First-principles data

We ran HSE06 on InN4PZn2 (space group Pmn21) and found that its total magnetic moment per atom is 0.00 μB per atom.

When BiNi2TaRe2O14 (space group P3) is calculated with r2SCAN+U+rVV10, the total magnetic moment per atom is 0.00 μB per atom.

When Cd2Cu3Ga (space group P4132) is calculated with r²SCAN, the total magnetic moment per atom is 0.00 μB per atom.

When Ba8K8Nb7ReS32 (space group Pm) is calculated with r²SCAN (remark: the magnetic order is undecided), the total magnetic moment per atom is 0.04 μB per atom.

When Cu3O19Ta6W (space group P63/m) is calculated with r²SCAN, the total magnetic moment per atom is 0.00 μB per atom.

When Fe5Pt4 (space group I4/mmm) is calculated with r²SCAN, the total magnetic moment per atom is 1.88 μB per atom.

We ran r²SCAN on Li2Mg2S4SiTe (space group Imm2) and found that its total magnetic moment per atom is 0.00 μB per atom.

When Mo2O8Pt (space group P213) is calculated with HSE06, the total magnetic moment per atom is 0.00 μB per atom.

We ran vdW-DF-cx on BrSeTa (space group Pmn21) and found that its total magnetic moment per atom is 0.00 μB per atom.

We ran r2SCAN+rVV10 on Ge(SeO4)2 (space group P-3) and found that its total magnetic moment per atom is 0.00 μB per atom.

When Ca2PtGa3 (space group Cm) is calculated with r²SCAN, the total magnetic moment per atom is 0.00 μB per atom.

We ran r²SCAN on CrGaB (space group Cmcm) (remark: the magnetic order is undecided) and found that its total magnetic moment per atom is 0.00 μB per atom.